| compound | symmetry | case | method | remark | result |
|---|---|---|---|---|---|
| ordered ZrS0.5SeTe0.5 | - | free-standing 2D crystal, ε_biax = +2% in plane | GGA-PBEsol | doubtful | density of states within about 0.2 eV of the Fermi level 0.086 states/eV per atom |
| V4B6O15 | R3 | - | PBE+U | - | lattice constant a 12.28 Å; lattice constant c 6.718 Å |
| Sc4YAl2N7 | R3m | - | GGA-PBE | - | volume 11 Å³/atom |
| Co3PtGeSi3 | R3 | +1.2% biaxial strain in the (0001) plane | PET-MAD-S 1.6 (machine-learned potential) | - | volume 12 Å³/atom |